Simulation summary

compound; space group; method; result
NaVTeO6; Ima2, no. 46; r2SCAN meta-GGA; formation enthalpy -1.78 eV per atom
Cu2Be7Te8; P-4m2, no. 115; r2SCAN meta-GGA; net magnetic moment μ 0.00 μ_B/atom
TaAuAl; P4_122, no. 91; r2SCAN meta-GGA; K0 190 GPa
FeF5; Cmcm; r2SCAN+U; volumetric mass density 2.87 g/cm^3